amorphous SiO2 with a surface OH density of 4.1 nm⁻², reaction O-H* + SiH3(NsBu2) → O-SiH3* + HNsBu2 (first ligand exchange; NsBu2 = di-sec-butylamido), periodic cell with a 1.45 nm² cross section by r2SCAN+rVV10 (remark: this method missed its lab check on barriers; one patch of a glass that a learned potential made) -> forward barrier relative to an intermediate 0.11 eV, transition-state energy relative to the separated reactants -1.02 eV, reverse barrier height measured from the adsorbed product state 0.37 eV, maximum rise in energy from any state to a later one on the full reaction and desorption profile 0.68 eV